The recoil ejection of Ga from the surface of rearranged form of bare β-Ga2O3(010) (kick 25° from the outward normal at a random open azimuth to the Ga atom, which has 4 Ga-O bonds to the surface and lies 0.29 Å below the highest atom, 1.37 nm² cell at 0 K, one trajectory after a recoil of 15.52 eV) was studied in r2SCAN molecular dynamics, where its kinetic energy of the gallium atom's motion normal to the surface at 82.35 fs into the trajectory equals 3.69 eV, its kinetic energy of the gallium atom's motion normal to the surface at 99.75 fs into the trajectory equals 3.06 eV, its kinetic energy of the gallium atom's motion normal to the surface at 118.31 fs into the trajectory equals 2.60 eV and its kinetic energy of the gallium atom's motion normal to the surface at 137.75 fs into the trajectory equals 2.37 eV.